DFT results

crystal & method & remark & thermochemical threshold energy at 0 K [eV] \\
\hline
the gas-phase dissociative ionization e⁻ + TaF5(PMe3) → TaF4(PMe3) + F⁺ + 2 e⁻ & ωB97M-V//ωB97X-D3(BJ) & not checked against measurements & 23.63 \\
gas-phase ion-pair formation e⁻ + Mo(NtBu)H2 → MoH2⁻ + NtBu⁺ (rearranged) + e⁻ & CCSD(T)//ωB97X-D3(BJ) & not checked against measurements; some of this molecule's thresholds have a large triples correction & 9.83 \\
the gas-phase dissociative electron attachment e⁻ + TiCpH → TiH + Cp⁻ & r2SCAN-D4//ωB97X-D3(BJ) & not checked against measurements & 2.47 \\
dissociative electron capture by SeH(SH) in the gas phase giving SeH + SH⁻ & r2SCAN-D4//ωB97X-D3(BJ) & not checked against measurements & 0.13 \\